ordered Hf0.75Ti0.25C (I4/mmm)
functional: DFT-PBEsol
lowest optical phonon frequency at Γ (imaginary shown as negative): 165.3 1/cm
ρ_ab (phonon-limited, 300 K): 17.59 μΩ·cm
phonon-limited electrical resistivity ρ_c at 300 K: 15.62 μΩ·cm
electron-phonon coupling strength λ: 0.206
conduction-electron mean free path at 300 K: 18.47 nm